Simulation summary

We ran PBE+D3 on tetragonal SrZn2Ag(1 1 0) [P4/mmm, No. 123] (t_film = 7.3 Å) and found that its work function φ is 3.05 eV.